{"formula": "As2Mg5O10", "sg": "P-1", "xc": "r2SCAN+U", "theoretical density [g/cc]": 3.57}
{"formula": "SrBiSb (strontium bismuth antimonide)", "sg": "P2_1/m", "xc": "r2SCAN+rVV10", "theoretical density [g/cc]": 7.09, "formation energy with respect to competing phases [meV/atom]": 4, "energy of cohesion [eV per atom]": 3.21, "density of states at the Fermi energy [per eV per atom]": 0.16}
{"formula": "ScZr3N4", "sg": "R-3m", "xc": "r²SCAN", "theoretical density [g/cc]": 6.54, "formation energy with respect to competing phases [meV/atom]": 14, "energy of cohesion [eV per atom]": 7.05, "density of states at the Fermi energy [per eV per atom]": 0.29}
{"formula": "Bi2MoO6 (bismuth molybdenum oxide)", "sg": "Pca2_1", "experiment": "density = 8.28 g/cm³ (koechlinite, X-ray density)", "xc": "r2SCAN+rVV10", "theoretical density [g/cc]": 8.36, "formation energy with respect to competing phases [meV/atom]": -32, "energy of cohesion [eV per atom]": 4.94}